First-principles data

We ran PBE on InSbTe₃ (Cc) and found that its ⟨d⟩ from the In site to its 6 NNs is 3.285 angstrom.